Relaxed structures from a DFT study of interstitial Fe in In3AlAs4 (P-43m)

They can include metastable forms and reference structures, such as a clean host or a free molecule. Learned potentials proposed many of the starting structures, and made any amorphous part.

A periodic cell (Al6As24FeIn18, charge +2, atomic moments summing to 3.6 μB), relaxed in r2SCAN+rVV10 with forces of up to 0.23 eV/Å left:
49
Lattice="-5.9727 -5.9727 5.9727 -5.9727 5.9727 5.9727 -5.9727 0 -11.9455" pbc="T T T"
As -7.408 -1.399 -10.492
As -7.456 1.415 -7.366
In -8.967 -3.002 -6.089
Al -5.988 0.021 -5.963
In -9.001 3.007 -5.979
As -10.484 -4.49 -4.484
As -7.459 -1.47 -4.48
As -4.573 1.398 -4.487
As -10.547 1.453 -4.549
In -12.079 -2.983 -2.967
Fe -8.959 -2.979 -2.961
In -8.968 0.148 -2.962
In -11.965 3.003 -2.992
In -2.961 0.009 -2.945
As -7.466 -4.479 -1.481
As -10.49 -1.458 -1.455
As -13.369 1.406 -1.468
As -4.521 -1.412 -1.396
As -7.383 1.463 -1.397
As -10.557 4.525 -1.387
Al -11.97 0.018 0.008
Al -5.978 0.002 0.017
Al -0.034 0.02 0.012
In -8.95 3.006 0.021
In -8.989 -2.979 0.141
As -13.362 -1.457 1.409
As -10.483 1.403 1.411
As -4.568 1.45 1.44
As -7.414 4.576 1.436
As -7.395 -1.415 1.459
In -11.941 -2.967 3.009
In -5.978 -2.985 3.001
In -14.948 -0.126 2.987
In -8.943 0.01 3.016
In -3.017 0.014 2.977
In -11.805 2.993 2.981
In -5.979 3.017 2.995
As -10.538 -1.388 4.545
As -4.563 -1.409 4.54
As -7.394 1.451 4.549
As -7.411 -4.501 4.576
In -9.005 -2.968 5.981
Al -11.95 0.016 5.992
Al -5.989 0.002 5.979
In -8.934 2.996 5.987
As -7.439 -1.412 7.395
As -10.533 1.468 7.39
In -9.004 0.005 8.94
As -10.537 -1.388 10.533

A periodic cell (Al6As24FeIn18, charge +4, atomic moments summing to 2.3 μB), relaxed in r2SCAN+rVV10 with forces of up to 0.10 eV/Å left:
49
Lattice="-5.9727 -5.9727 5.9727 -5.9727 5.9727 5.9727 -5.9727 0 -11.9455" pbc="T T T"
As -7.369 1.404 -7.432
In -8.919 -2.859 -5.973
Al -11.9 0.024 -5.99
In -8.926 2.876 -5.964
Al -5.963 0.03 -5.945
As -10.48 -4.567 -4.552
As -13.304 -1.449 -4.59
As -4.53 1.486 -4.579
As -7.351 -1.409 -4.513
As -10.495 1.399 -4.5
In -11.857 3.08 -3.076
In -8.879 0.022 -2.959
In -3.006 0.038 -2.988
In -11.963 -2.906 -2.901
As -16.424 -1.361 -1.379
As -10.427 -1.421 -1.431
As -4.536 -1.385 -1.439
As -13.356 1.393 -1.402
As -7.373 1.482 -1.421
As -10.53 4.529 -1.369
In -8.89 -2.954 0.029
Al -11.772 0.03 0.005
Al -5.945 0.032 0
Al -0.102 0.032 -0.005
Fe -14.913 0.065 0.011
In -8.899 3.013 0.029
As -13.377 -1.357 1.385
As -7.347 -1.391 1.44
As -1.458 -1.413 1.44
As -4.507 1.472 1.421
As -7.382 4.632 1.435
As -10.449 1.467 1.455
In -6.022 2.976 2.896
In -5.965 -2.972 2.983
In -8.87 0.041 2.987
In -3.007 0.024 2.972
In -11.888 2.999 2.993
In -11.815 -3.001 3.075
In -14.902 0.003 3.144
As -7.405 -4.508 4.517
As -4.537 -1.413 4.527
As -10.467 -1.333 4.543
As -13.324 1.478 4.554
As -7.344 1.493 4.583
In -8.952 -2.963 5.942
In -8.965 3.021 5.941
Al -11.912 0.045 5.977
As -10.5 1.483 7.398
In -8.913 0.012 8.797

A periodic cell (Al6As24FeIn18, charge +4, atomic moments summing to 3.7 μB), relaxed in r2SCAN+rVV10:
49
Lattice="-5.9727 -5.9727 5.9727 -5.9727 5.9727 5.9727 -5.9727 0 -11.9455" pbc="T T T"
As -7.345 1.41 -7.447
In -8.925 -2.81 -5.972
Al -11.919 0.037 -5.983
Al -5.937 0.038 -5.955
In -8.925 2.843 -5.971
As -10.449 -4.543 -4.571
As -13.316 -1.441 -4.594
As -4.513 1.486 -4.565
As -7.333 -1.376 -4.506
As -10.509 1.413 -4.494
In -8.893 0.032 -2.958
In -2.995 0.029 -2.984
In -11.881 3.072 -3.042
In -11.946 -2.903 -2.929
As -16.418 -1.371 -1.379
As -10.435 -1.409 -1.427
As -4.532 -1.387 -1.43
As -13.377 1.429 -1.395
As -7.374 1.478 -1.413
As -10.514 4.533 -1.373
In -8.893 -2.959 0.024
Fe -14.903 0.04 0.002
Al -11.806 0.029 0.004
Al -5.941 0.033 0.003
Al -0.076 0.026 0.003
In -8.903 3.004 0.033
As -13.386 -1.369 1.384
As -7.348 -1.39 1.437
As -1.45 -1.41 1.435
As -4.509 1.481 1.416
As -7.379 4.618 1.446
As -10.46 1.467 1.452
In -6.014 2.963 2.92
In -5.955 -2.984 2.983
In -8.887 0.028 2.983
In -2.993 0.036 2.961
In -11.893 2.992 2.995
In -11.836 -3.01 3.06
In -14.902 0.006 3.137
As -7.392 -4.509 4.523
As -10.474 -1.352 4.534
As -4.548 -1.375 4.513
As -13.318 1.474 4.564
As -7.368 1.484 4.569
In -8.949 -2.97 5.938
In -8.96 3.012 5.95
Al -11.912 0.02 5.978
As -10.504 1.473 7.389
In -8.922 0.005 8.817

A periodic cell (Al6As24FeIn18, atomic moments summing to 2.1 μB), relaxed in r2SCAN+rVV10:
49
Lattice="-5.9727 -5.9727 5.9727 -5.9727 5.9727 5.9727 -5.9727 0 -11.9455" pbc="T T T"
As -10.482 -1.43 -7.385
As -7.388 1.418 -7.439
Al -11.939 -0.013 -5.966
Al -5.955 0.043 -5.974
In -8.98 2.915 -6
In -8.889 -2.909 -5.923
As -10.593 -4.571 -4.577
As -7.354 -1.36 -4.508
As -10.535 1.421 -4.52
As -4.549 1.473 -4.536
In -11.902 -2.956 -2.953
In -8.956 0.025 -2.962
In -3.016 0.001 -3.006
In -11.908 3.063 -2.993
As -13.348 1.4 -1.519
As -16.47 -1.427 -1.432
As -10.498 -1.394 -1.392
As -4.542 -1.431 -1.429
As -7.395 1.44 -1.407
As -10.481 4.576 -1.411
In -8.946 -2.949 0.035
Al -5.96 -0.003 0.008
Al -0.044 -0.019 -0.035
Al -11.949 0.052 0.045
In -8.944 2.997 0.015
Fe -14.472 0.491 0.468
As -13.368 -1.509 1.391
As -10.483 1.441 1.45
As -4.543 1.432 1.429
As -7.402 4.555 1.439
As -7.366 -1.424 1.463
In -11.919 -2.966 3.049
In -5.944 -2.992 3.018
In -8.924 0.011 2.995
In -2.984 -0.01 2.965
In -14.871 0.054 3.05
In -11.942 2.98 2.982
In -5.972 2.989 2.986
As -7.423 -4.553 4.508
As -10.493 -1.393 4.565
As -7.382 1.429 4.556
As -13.344 1.471 4.602
In -8.956 -3.008 5.962
Al -11.94 0.011 6.001
In -8.97 2.968 5.96
As -7.38 -1.474 7.381
As -10.514 1.433 7.411
As -7.423 4.528 7.376
In -8.949 -0.034 8.898

A periodic cell (Al6As24FeIn18, charge -2, atomic moments summing to 1.9 μB), relaxed in r2SCAN+rVV10 with forces of up to 0.17 eV/Å left:
49
Lattice="-5.9727 -5.9727 5.9727 -5.9727 5.9727 5.9727 -5.9727 0 -11.9455" pbc="T T T"
As -7.369 1.47 -7.486
Al -11.93 0.028 -5.95
Al -5.921 0.16 -5.982
In -8.956 2.925 -5.987
In -8.832 -2.755 -5.934
As -10.527 -4.659 -4.64
As -13.312 -1.474 -4.572
As -7.288 -1.173 -4.5
As -10.538 1.46 -4.497
In -11.81 -3.01 -3.045
In -14.867 -0.069 -2.994
In -11.999 3.037 -2.967
In -3.146 -0.067 -2.923
In -8.942 0.085 -2.933
As -4.794 -1.604 -1.612
As -13.331 1.355 -1.46
As -10.467 -1.432 -1.423
As -7.356 1.486 -1.39
As -10.54 4.54 -1.37
Al -5.879 -0.032 -0.054
In -8.911 3.014 0.044
In -8.868 -2.911 0.057
Al -11.88 0.051 0.053
Fe -14.279 0.833 0.8
As -10.464 -4.432 1.438
As -13.408 -1.444 1.379
As -1.492 -1.449 1.385
As -4.524 1.449 1.408
As -7.303 -1.382 1.491
As -10.357 1.398 1.456
As -7.413 4.577 1.506
In -12.701 2.29 2.29
In -5.941 -3.034 3
In -11.948 -2.919 2.997
In -2.981 0.015 2.959
In -5.982 2.967 2.982
In -8.87 0.005 3.057
In -14.852 0.028 3.218
As -7.447 -4.591 4.488
As -4.546 -1.402 4.536
As -4.533 4.513 4.531
As -10.494 -1.398 4.583
As -7.39 1.479 4.614
As -13.256 1.448 4.762
In -8.92 -2.999 5.945
In -9.09 3.077 5.883
Al -6.034 5.931 5.926
Al -11.882 -0.01 6.113
As -10.417 1.42 7.455

A periodic cell (Al6As24FeIn18, charge -4), relaxed in r2SCAN+rVV10 with forces of up to 0.12 eV/Å left:
49
Lattice="-5.9727 -5.9727 5.9727 -5.9727 5.9727 5.9727 -5.9727 0 -11.9455" pbc="T T T"
As -7.37 1.479 -7.53
As -10.518 -1.418 -7.397
Al -5.921 0.181 -6.019
In -9.002 2.83 -5.961
In -8.851 -2.762 -5.886
Al -11.964 -0.024 -5.929
As -10.461 -4.739 -4.714
As -13.326 -1.541 -4.571
As -7.308 -1.101 -4.508
As -10.631 1.416 -4.457
In -11.71 -3.086 -3.105
In -14.793 -0.051 -2.978
In -3.164 -0.063 -2.958
In -8.972 0.095 -2.898
In -12.066 3.009 -2.897
As -4.802 -1.599 -1.614
As -16.444 -1.456 -1.437
As -10.513 -1.411 -1.392
As -13.314 1.311 -1.37
As -7.339 1.509 -1.415
As -10.513 4.58 -1.416
Al -5.907 -0.035 -0.055
In -8.898 -2.908 0.038
In -8.909 3.032 0.002
Al -11.868 0.106 0.169
Fe -14.106 0.946 0.842
As -13.522 -1.38 1.261
As -10.506 -4.403 1.439
As -4.543 1.428 1.406
As -7.305 -1.405 1.493
As -10.276 1.435 1.508
As -7.412 4.567 1.496
In -12.629 2.372 2.297
In -12.058 -2.808 2.905
In -5.935 -3.057 3.008
In -2.974 -0.009 2.955
In -5.955 2.988 2.999
In -8.834 -0.011 3.092
In -14.826 0.112 3.17
As -7.448 -4.634 4.476
As -10.512 -1.413 4.572
As -7.367 1.476 4.631
As -13.231 1.48 4.777
In -8.933 -3.03 5.923
In -9.122 3.041 5.883
Al -6.033 5.893 5.939
Al -11.882 -0.014 6.109
As -7.483 4.479 7.342
As -10.424 1.386 7.465

A periodic cell (Al6As24FeIn18, charge -4, atomic moments summing to 2.1 μB), relaxed in r2SCAN+rVV10 with forces of up to 0.22 eV/Å left:
49
Lattice="-5.9727 -5.9727 5.9727 -5.9727 5.9727 5.9727 -5.9727 0 -11.9455" pbc="T T T"
In -8.812 -0.027 -8.898
As -7.253 1.523 -7.439
As -10.47 -1.43 -7.321
Al -11.947 0.015 -5.947
Al -5.968 0.033 -5.946
In -8.906 2.91 -5.929
In -9.428 -3.242 -5.576
As -11.381 -4.833 -4.732
As -7.217 -1.594 -4.604
As -10.449 1.345 -4.463
As -13.198 -1.49 -4.434
In -3.048 0.09 -3.24
Fe -8.517 -2.96 -3.087
In -8.989 -0.306 -2.853
In -14.802 -0.042 -2.932
In -11.915 2.924 -2.893
In -11.279 -2.859 -2.809
As -7.374 1.399 -1.507
As -10.488 4.662 -1.482
As -4.366 -1.27 -1.357
As -13.622 1.638 -1.292
As -10.847 -0.927 -1.025
In -8.965 -2.75 -0.407
In -8.983 2.969 -0.13
Al -5.929 0.063 -0.002
Al -12.303 0.333 0.316
As -10.491 -4.352 1.23
As -7.344 -1.461 1.323
As -4.429 1.385 1.435
As -7.403 4.492 1.353
As -10.481 1.53 1.515
As -13.602 -1.329 1.593
In -15.261 0.435 2.75
In -11.957 -2.922 2.925
In -8.922 -0.072 2.9
In -5.944 2.922 2.906
In -5.906 -2.95 2.986
In -11.702 3.085 3.171
As -7.447 -4.607 4.347
As -10.404 -1.514 4.55
As -13.19 1.382 4.52
As -7.41 1.397 4.494
As -4.509 4.41 4.473
Al -6.269 5.621 5.688
Al -11.885 -0.065 5.924
In -8.765 -3.039 6.02
In -9.052 2.821 5.978
As -7.495 4.305 7.398
As -10.539 1.292 7.475

A periodic cell (Al6As24FeIn18, charge -3, atomic moments summing to 1.3 μB), relaxed in r2SCAN+rVV10 with forces of up to 0.16 eV/Å left:
49
Lattice="-5.9727 -5.9727 5.9727 -5.9727 5.9727 5.9727 -5.9727 0 -11.9455" pbc="T T T"
In -8.944 0.023 -8.972
As -7.351 1.484 -7.498
As -10.499 4.519 -7.394
In -8.897 -2.787 -5.955
Al -5.921 0.152 -5.99
In -8.98 2.873 -5.973
Al -11.953 0.027 -5.929
As -10.504 -4.697 -4.592
As -7.338 -1.161 -4.534
As -10.581 1.454 -4.461
In -11.785 -2.995 -3.079
In -14.853 -0.054 -2.968
In -3.144 -0.064 -2.908
In -8.951 0.084 -2.916
In -12.033 3.07 -2.935
As -4.801 -1.603 -1.608
As -13.261 1.307 -1.453
As -10.479 -1.434 -1.401
As -7.34 1.482 -1.394
As -10.502 4.564 -1.391
In -8.88 -2.952 0.031
Al -5.892 -0.042 -0.043
In -8.901 3.014 0.027
Al -11.86 0.052 0.116
Fe -14.175 0.875 0.71
As -13.432 -1.448 1.323
As -1.509 -1.442 1.374
As -4.54 1.44 1.422
As -10.478 -4.438 1.453
As -7.325 -1.403 1.48
As -10.305 1.407 1.486
As -7.417 4.581 1.509
In -12.675 2.312 2.234
In -5.954 -3.024 3.001
In -11.99 -2.889 2.969
In -5.978 2.987 2.997
In -14.814 0.039 3.144
In -8.845 -0.003 3.081
As -7.434 -4.595 4.504
As -4.571 -1.379 4.535
As -10.502 -1.405 4.58
As -7.385 1.491 4.63
As -13.231 1.45 4.73
In -8.94 -3.013 5.946
In -9.111 3.07 5.895
Al -6.016 5.939 5.96
Al -11.886 -0.009 6.109
As -7.372 -1.479 7.37
As -10.429 1.412 7.471

A periodic cell (Al6As24FeIn18, charge -3, atomic moments summing to 2.4 μB), relaxed in r2SCAN+rVV10 with forces of up to 0.15 eV/Å left:
49
Lattice="-5.9727 -5.9727 5.9727 -5.9727 5.9727 5.9727 -5.9727 0 -11.9455" pbc="T T T"
As -7.362 1.47 -7.492
Al -5.899 0.174 -5.985
In -8.954 2.933 -5.992
In -8.84 -2.743 -5.932
Al -11.924 0.039 -5.937
As -10.544 -4.673 -4.652
As -13.306 -1.469 -4.561
As -7.288 -1.144 -4.51
As -10.548 1.489 -4.483
In -11.791 -3.006 -3.052
In -14.877 -0.088 -2.983
In -3.141 -0.08 -2.932
In -8.952 0.089 -2.934
In -12.045 3.057 -2.934
As -4.814 -1.619 -1.641
As -10.461 -1.437 -1.411
As -13.335 1.314 -1.445
As -7.356 1.472 -1.383
As -10.521 4.554 -1.375
Al -5.88 -0.036 -0.076
In -8.909 3.01 0.047
In -8.856 -2.926 0.051
Al -11.879 0.046 0.067
Fe -14.287 0.846 0.788
As -10.457 -4.43 1.447
As -13.415 -1.423 1.365
As -4.517 1.422 1.399
As -7.307 -1.363 1.468
As -10.369 1.412 1.475
As -7.392 4.556 1.51
In -12.715 2.317 2.294
In -5.967 -3.016 2.994
In -11.969 -2.913 3.001
In -2.965 -0.002 2.954
In -5.965 2.946 2.98
In -8.877 0.001 3.057
In -14.834 0.05 3.219
As -7.449 -4.595 4.482
As -4.554 -1.391 4.536
As -4.55 4.508 4.538
As -10.481 -1.413 4.596
As -7.39 1.47 4.612
As -13.216 1.444 4.78
In -9.105 3.072 5.858
Al -6.05 5.926 5.916
In -8.912 -3.006 5.959
Al -11.853 -0.025 6.134
As -7.473 4.517 7.323
As -10.413 1.43 7.471

A periodic cell (Al6As24FeIn18, charge -1, atomic moments summing to 1.4 μB), relaxed in r2SCAN+rVV10 with forces of up to 0.24 eV/Å left:
49
Lattice="-5.9727 -5.9727 5.9727 -5.9727 5.9727 5.9727 -5.9727 0 -11.9455" pbc="T T T"
As -7.369 1.46 -7.442
In -8.894 -2.755 -5.994
Al -5.917 0.116 -5.968
In -8.951 2.975 -5.99
Al -11.928 0.039 -5.948
As -10.482 -4.617 -4.603
As -13.315 -1.451 -4.551
As -7.334 -1.242 -4.522
As -10.507 1.464 -4.507
In -11.849 -3.009 -3.028
In -14.884 -0.039 -2.986
In -11.981 3.034 -2.988
In -3.124 -0.068 -2.899
In -8.94 0.068 -2.934
As -4.782 -1.605 -1.603
As -10.465 -1.454 -1.447
As -13.327 1.383 -1.442
As -7.364 1.476 -1.39
As -10.546 4.517 -1.366
Al -5.885 -0.04 -0.055
Al -11.86 0.003 0.001
In -8.907 3.02 0.049
In -8.896 -2.923 0.06
Fe -14.26 0.829 0.79
As -13.363 -1.427 1.397
As -1.466 -1.421 1.397
As -10.378 1.365 1.415
As -4.525 1.441 1.408
As -10.472 -4.462 1.457
As -7.337 -1.38 1.476
As -7.409 4.589 1.502
In -12.632 2.326 2.332
In -5.976 -3.032 2.983
In -11.927 -2.932 3.022
In -2.974 0.029 2.97
In -5.985 2.962 2.971
In -8.887 0.008 3.066
In -14.875 -0.021 3.211
As -7.434 -4.579 4.515
As -4.578 -1.387 4.503
As -4.538 4.523 4.52
As -10.486 -1.404 4.591
As -7.394 1.486 4.611
As -13.298 1.435 4.722
In -9.069 3.094 5.893
Al -5.991 5.953 5.936
In -8.916 -2.993 5.972
Al -11.878 -0.002 6.086
As -10.43 1.443 7.445

A periodic cell (Al6As24FeIn18, charge -1, atomic moments summing to 2.7 μB), relaxed in r2SCAN+rVV10 with forces of up to 0.14 eV/Å left:
49
Lattice="-5.9727 -5.9727 5.9727 -5.9727 5.9727 5.9727 -5.9727 0 -11.9455" pbc="T T T"
As -7.382 1.459 -7.457
Al -11.944 0.032 -5.952
Al -5.939 0.126 -5.972
In -8.956 2.947 -5.983
In -8.885 -2.744 -5.927
As -10.536 -4.601 -4.613
As -13.333 -1.447 -4.552
As -7.303 -1.232 -4.487
As -10.509 1.436 -4.509
In -11.866 -2.988 -3.016
In -14.903 -0.04 -2.992
In -11.95 3.032 -3.014
In -3.13 -0.07 -2.9
In -8.921 0.078 -2.921
As -4.799 -1.6 -1.612
As -13.35 1.41 -1.468
As -10.464 -1.437 -1.437
As -7.351 1.49 -1.386
As -10.554 4.532 -1.376
Al -11.818 0.046 0.043
Al -5.879 -0.036 -0.049
In -8.888 3.049 0.034
In -8.877 -2.908 0.058
Fe -14.246 0.741 0.72
As -10.452 -4.47 1.427
As -13.372 -1.462 1.411
As -1.484 -1.442 1.4
As -10.317 1.402 1.434
As -4.526 1.442 1.419
As -7.314 -1.385 1.489
As -7.4 4.596 1.51
In -12.648 2.259 2.264
In -11.89 -2.963 3.012
In -5.965 -3.048 2.996
In -2.989 0.01 2.976
In -5.982 2.965 2.981
In -8.861 0.005 3.068
In -14.888 0.035 3.21
As -7.448 -4.582 4.521
As -4.579 -1.402 4.527
As -4.539 4.522 4.538
As -10.489 -1.395 4.582
As -7.394 1.492 4.62
As -13.283 1.46 4.715
In -9.091 3.092 5.884
Al -6.022 5.938 5.941
In -8.931 -2.989 5.972
Al -11.898 0 6.08
As -10.441 1.434 7.433

A periodic cell (Al6As24FeIn18, charge +1, atomic moments summing to 2.8 μB), relaxed in r2SCAN+rVV10:
49
Lattice="-5.9727 -5.9727 5.9727 -5.9727 5.9727 5.9727 -5.9727 0 -11.9455" pbc="T T T"
As -7.387 1.413 -7.434
In -8.954 -2.853 -5.99
Al -5.976 0.033 -5.959
In -8.959 2.921 -5.988
As -10.584 -4.558 -4.56
As -13.348 -1.463 -4.566
As -7.372 -1.404 -4.519
As -10.524 1.418 -4.529
As -4.549 1.459 -4.54
In -8.936 0.028 -2.983
In -3.008 -0.002 -3.004
In -11.889 3.059 -3.012
In -11.925 -2.941 -2.939
As -13.355 1.42 -1.51
As -16.435 -1.392 -1.4
As -10.459 -1.418 -1.421
As -4.54 -1.417 -1.423
As -7.391 1.442 -1.416
As -10.511 4.532 -1.363
In -8.934 -2.975 0.034
Al -11.894 -0.004 -0.008
Al -5.965 0.006 0.013
Al -0.052 -0.012 -0.025
In -8.93 2.97 0.041
Fe -14.476 0.503 0.492
As -13.347 -1.503 1.421
As -7.378 -1.424 1.448
As -10.512 1.427 1.446
As -4.547 1.451 1.435
As -7.392 4.551 1.45
In -5.968 -3 2.997
In -8.928 0.012 2.986
In -2.985 0.009 2.954
In -11.926 2.991 3
In -5.948 3.013 3.01
In -11.871 -2.981 3.073
In -14.925 -0.014 3.111
As -7.422 -4.551 4.516
As -4.557 -1.395 4.514
As -7.386 1.449 4.544
As -10.474 -1.387 4.575
As -13.352 1.451 4.57
In -8.951 -3.007 5.967
Al -11.946 0.002 5.991
Al -5.982 0.008 5.972
In -8.97 2.976 5.957
As -10.523 1.439 7.395
As -7.422 4.53 7.388
In -8.952 -0.019 8.877

A periodic cell (Al6As24FeIn18, charge +3, atomic moments summing to 4.3 μB), relaxed in r2SCAN+rVV10:
49
Lattice="-5.9727 -5.9727 5.9727 -5.9727 5.9727 5.9727 -5.9727 0 -11.9455" pbc="T T T"
As -7.346 1.412 -7.441
In -8.926 -2.811 -5.972
Al -11.912 0.038 -5.99
In -8.928 2.864 -5.973
Al -5.943 0.039 -5.946
As -10.453 -4.55 -4.564
As -4.513 1.48 -4.56
As -7.341 -1.39 -4.507
As -10.508 1.414 -4.498
In -8.896 0.034 -2.963
In -2.993 0.031 -2.981
In -11.879 3.08 -3.041
In -11.948 -2.895 -2.926
As -16.421 -1.372 -1.392
As -10.435 -1.411 -1.426
As -4.528 -1.393 -1.43
As -13.374 1.422 -1.401
As -7.375 1.473 -1.417
As -10.515 4.529 -1.365
In -8.896 -2.955 0.028
Fe -14.902 0.042 0.003
Al -11.809 0.03 0.008
Al -5.942 0.032 0.002
Al -0.073 0.03 0
In -8.901 3.001 0.038
As -13.382 -1.374 1.397
As -7.351 -1.397 1.434
As -1.447 -1.413 1.434
As -4.508 1.474 1.42
As -7.38 4.611 1.445
As -10.461 1.462 1.458
In -6.008 2.973 2.925
In -5.956 -2.967 2.983
In -8.886 0.028 2.983
In -2.988 0.036 2.966
In -11.893 3.006 2.995
In -11.846 -2.999 3.052
In -14.906 0.009 3.144
As -7.39 -4.511 4.519
As -10.474 -1.36 4.534
As -4.54 -1.386 4.513
As -13.319 1.476 4.562
As -7.366 1.479 4.564
In -8.954 -2.973 5.935
In -8.957 3.017 5.945
Al -11.913 0.022 5.977
As -7.342 -1.447 7.343
As -10.503 1.476 7.389
In -8.917 0.008 8.806

A periodic cell (Al6As24FeIn18, charge +2, atomic moments summing to 3.6 μB), relaxed in r2SCAN+rVV10 with forces of up to 0.13 eV/Å left:
49
Lattice="-5.9727 -5.9727 5.9727 -5.9727 5.9727 5.9727 -5.9727 0 -11.9455" pbc="T T T"
As -7.466 1.422 -7.435
In -9.026 -2.993 -6.01
Al -6.097 -0.014 -5.988
Fe -3.142 -0.015 -5.987
In -9.025 2.97 -6.018
As -10.581 -4.536 -4.575
As -7.486 -1.452 -4.552
As -10.554 1.42 -4.576
As -4.593 1.416 -4.558
In -12.066 2.915 -3.08
In -12.014 -3.003 -3.014
In -6.006 -2.966 -3.033
In -9.03 -0.008 -3.012
In -3.032 -0.042 -2.897
In -6.06 3.038 -2.945
As -10.592 -1.431 -1.473
As -7.437 1.388 -1.469
As -4.614 -1.473 -1.409
As -13.425 1.429 -1.432
As -10.562 4.531 -1.439
In -9.002 -2.889 -0.035
Al -11.991 -0.005 -0.03
Al -6.018 -0.007 0
Al -0.048 -0.015 -0.02
In -9.002 2.866 0.002
As -13.412 -1.465 1.374
As -7.433 -1.432 1.433
As -1.488 -1.405 1.422
As -10.581 1.385 1.447
As -4.593 1.431 1.403
As -7.449 4.552 1.388
In -14.974 -0.003 2.863
In -6.01 -3.007 2.969
In -8.982 -0.009 2.985
In -3.067 -0.009 2.982
In -5.982 2.948 3.008
As -7.438 -4.543 4.533
As -10.524 -1.444 4.531
As -4.609 -1.44 4.525
As -13.428 1.393 4.547
As -7.455 1.431 4.535
As -4.589 4.556 4.518
In -8.989 -3.001 5.973
Al -11.922 -0.007 5.958
Al -6.025 -0.013 5.953
In -8.992 2.97 5.982
As -7.446 -1.436 7.386
As -10.546 1.424 7.403
In -8.99 -0.012 8.939

A periodic cell (Al6As24FeIn18, charge +2, atomic moments summing to 3.6 μB), relaxed in r2SCAN+rVV10 with forces of up to 0.18 eV/Å left:
49
Lattice="-5.9727 -5.9727 5.9727 -5.9727 5.9727 5.9727 -5.9727 0 -11.9455" pbc="T T T"
As -7.436 1.401 -7.429
In -8.96 -3.007 -5.996
Al -5.978 -0.058 -5.961
In -9.148 2.939 -5.978
As -10.516 -4.583 -4.586
As -4.519 1.439 -4.596
As -7.416 -1.472 -4.545
As -10.592 1.366 -4.504
In -11.962 -2.996 -3.11
In -2.958 -0.054 -2.968
In -8.958 -0.033 -3.015
In -12.012 2.959 -2.981
In -5.97 2.917 -2.915
As -4.559 -1.444 -1.451
As -10.533 -1.516 -1.407
As -13.421 1.384 -1.447
As -7.438 1.371 -1.426
As -10.552 4.484 -1.432
Fe -12.164 -3.041 -0.013
In -8.808 -3.018 -0.029
Al -11.957 0.013 -0.033
Al -5.965 -0.021 -0.007
Al -0.042 -0.021 -0.015
In -8.968 2.955 -0.01
As -13.407 -1.472 1.419
As -7.37 -1.436 1.437
As -10.51 1.387 1.404
As -4.57 1.444 1.409
As -7.424 4.529 1.392
In -3.1 -0.087 2.907
In -11.912 2.964 2.942
In -5.964 -3.02 2.971
In -15.023 0.01 3.039
In -8.973 -0.04 2.966
In -6.033 2.959 2.964
As -7.41 -4.55 4.524
As -10.521 -1.453 4.529
As -13.328 1.377 4.472
As -7.439 1.404 4.521
As -4.609 4.528 4.51
As -4.569 -1.454 4.559
In -8.972 -3.017 5.945
Al -6.022 -0.023 5.949
In -8.976 2.965 5.95
Al -11.942 -0.031 5.96
As -7.454 -1.438 7.376
As -10.527 1.41 7.378
As -7.423 4.523 7.394
In -9.005 -0.029 8.942

A periodic cell (Al6As24FeIn18, charge +1, atomic moments summing to 2.8 μB), relaxed in r2SCAN+rVV10:
49
Lattice="-5.9727 -5.9727 5.9727 -5.9727 5.9727 5.9727 -5.9727 0 -11.9455" pbc="T T T"
As -7.429 -1.41 -10.48
As -7.441 1.429 -7.392
As -10.551 4.521 -7.362
As -10.549 -1.461 -7.336
In -8.857 -2.967 -5.964
Al -5.993 0.029 -5.962
In -8.941 3.014 -5.951
Al -11.945 0.072 -5.949
As -10.551 -4.462 -4.582
As -7.388 -1.389 -4.504
As -13.358 -1.315 -4.451
As -10.5 1.474 -4.535
As -4.604 1.504 -4.547
In -5.987 -2.973 -2.957
In -8.986 0.019 -2.977
In -3.146 -0.01 -3.018
In -11.951 3.002 -2.983
In -6.036 3.027 -2.964
In -11.954 -2.965 -2.894
As -13.377 1.418 -1.46
As -10.511 -1.399 -1.393
As -4.587 -1.42 -1.375
As -7.442 1.456 -1.418
As -10.548 4.572 -1.421
In -8.96 -2.956 0.026
Al -11.954 0.031 0.012
Al -6.022 0.035 0.015
Al -0.027 -0.013 0.015
In -8.98 3.023 0.01
As -13.399 -1.372 1.438
As -10.537 1.469 1.44
As -7.44 -1.382 1.461
As -4.61 1.447 1.478
As -7.454 4.591 1.461
In -5.998 -2.963 2.942
In -14.977 0.027 2.996
In -9.014 0.026 3.008
In -3.033 0.012 2.998
In -6.043 3.022 3.012
As -7.419 -4.612 4.483
As -13.419 1.461 4.547
As -10.578 -1.392 4.565
As -7.436 1.437 4.553
In -9.088 -2.959 6.009
Fe -6.448 -2.989 5.989
Al -12.009 0.036 5.99
In -8.951 3.013 5.983
As -10.54 1.464 7.379
In -9.094 0.045 9.013

A periodic cell (Al6As24FeIn18, charge +1, atomic moments summing to 2.8 μB), relaxed in r2SCAN+rVV10 with forces of up to 0.20 eV/Å left:
49
Lattice="-5.9727 -5.9727 5.9727 -5.9727 5.9727 5.9727 -5.9727 0 -11.9455" pbc="T T T"
In -8.907 -0.051 -8.992
As -7.338 1.392 -7.462
Fe -11.542 2.846 -6.106
In -8.972 -3.013 -5.99
Al -11.896 -0.03 -5.999
Al -5.923 -0.014 -6
In -8.854 2.922 -6
As -10.485 -4.59 -4.559
As -7.355 -1.476 -4.61
As -4.505 1.405 -4.561
As -10.484 1.317 -4.471
In -11.881 -2.997 -3.022
In -8.791 -0.075 -2.958
In -14.801 -0.019 -3.047
In -2.958 -0.034 -3.007
In -11.925 2.957 -2.943
As -10.465 -1.435 -1.466
As -4.554 -1.441 -1.477
As -10.477 4.537 -1.464
As -13.356 1.408 -1.413
As -7.338 1.45 -1.434
In -8.94 -3.014 -0.028
Al -11.889 -0.02 -0.022
Al -5.947 -0.019 -0.024
In -8.958 2.958 -0.036
As -13.325 -1.458 1.39
As -7.359 -1.467 1.396
As -10.468 1.4 1.42
As -4.494 1.377 1.402
As -7.407 4.522 1.38
In -8.907 -0.054 2.95
In -14.878 -0.036 2.95
In -11.926 2.946 2.947
In -5.954 2.959 2.866
In -11.885 -2.992 2.955
In -5.963 -3.016 2.981
As -7.411 -4.556 4.523
As -4.515 -1.452 4.504
As -10.486 -1.423 4.527
As -13.353 1.412 4.515
As -7.382 1.464 4.553
Al -5.969 -5.958 5.936
In -8.962 -3.005 5.942
In -9.066 2.942 5.949
Al -11.937 -0.017 5.951
As -7.354 -1.486 7.345
As -7.356 4.45 7.323
As -10.517 1.366 7.433
As -10.517 -1.395 10.433
